Computed values

Crystal, Symmetry, Case, Theory, Mean transverse strain [%]
AuCu2I3, P3m1, +1.2% uniaxial strain along [11-20], PBEsol, -0.421
hexagonal TaWCo6, P-6m2, [0001] axis strained uniaxially by -3%, PBEsol, 0.812
SnCd3Se2Te2, P4mm, +0.8% uniaxial strain along [110], rev-vdW-DF2, -0.189
Al2PAs, P3m1, -2% uniaxial strain along [0001], PBEsol, 0.443
TiNbAlC, P-3m1, -1.2% uniaxial strain along [1-100], LDA, 0.265
tetragonal CaCu2O2, I41/amd, [110] axis strained uniaxially by -1.6%, r²SCAN, 0.451
trigonal Pt3In5Al, P3m1, [0001] axis strained uniaxially by -0.5%, PBEsol, 0.174
WZ InP, -, [0001] axis strained uniaxially by +3%, PBE, -0.577